{"compound": "Y3CoZn2", "space_group": "P4/mmm", "system": "at 3 GPa", "method": "r2SCAN", "remark": "doubtful: the average over energy may be far from the value at the Fermi level itself, and can even change the other way", "density of states within about 0.2 eV of the Fermi energy [states/eV per atom]": 0.630}